At the DFT (PBEsol) level, intermetallic SrTbZn2Ga2 in P-3m1, #164 shows an incompressibility of 55 GPa.

According to PET-OMAD-S (machine-learned potential), Sc6Ga2O (scandium gallium oxide) in Fm-3m, #225 has an incompressibility of 82 GPa.

At the SevenNet-0 (machine-learned potential) level, CuGeSbTe in R3m, #160 shows an incompressibility of 47 GPa.

According to PET-OMat-S (machine-learned potential), CNTaW in Pmm2, #25 has an incompressibility of 362 GPa.

At the Stillinger-Weber (force field) level, CdHg4Se2Te3 in I-4m2, #119 shows an incompressibility of 46 GPa.

According to PET-OMat-S (machine-learned potential), MoNi2Cu in P4/mmm has an incompressibility of 188 GPa.

At the PET-MAD-S 1.6+D3(BJ) (machine-learned potential) level, NaAgS (sodium silver sulfide) in F-43m, #216 shows an incompressibility of 49 GPa.

At the rVV10 level, MoPtS3Te in P3m1, #156 shows an incompressibility of 46 GPa.